DFT results

Compound	Symmetry	Functional	Remark	Result
LiS	P-62m, no. 189	PBE+D3(BJ)	doubtful: it includes the strain energy of another functional's geometry	formation energy -1.05 eV/atom
CoNi2Sn2S2	C2/m, no. 12	DFT (LDA)	doubtful: the smearing may have much effect on the result	magnetic moment per atom 0.00 μ_B/atom